Calculated properties

Fe on Hf's site in monoclinic HfO2 (P21/c) (net spin 5 μB at charge -1 and 4 μB at charge -2) was studied in DD-r²SCAN (remark: such values missed their lab check), where its relaxation energy in charge state -1, from the equilibrium geometry of charge state -2 equals 0.98 eV, its Huang–Rhys factor in charge state -1, starting from the geometry of charge state -2 equals 18, its effective harmonic phonon energy of the q = -1 potential energy curve in the -1/-2 configuration coordinate diagram equals 49 meV, its relaxation energy in charge state -2, from the equilibrium geometry of charge state -1 equals 0.99 eV, its Huang–Rhys factor in charge state -2, starting from the geometry of charge state -1 equals 18 and its effective harmonic phonon energy of the q = -2 potential energy curve in the -1/-2 configuration coordinate diagram equals 47 meV.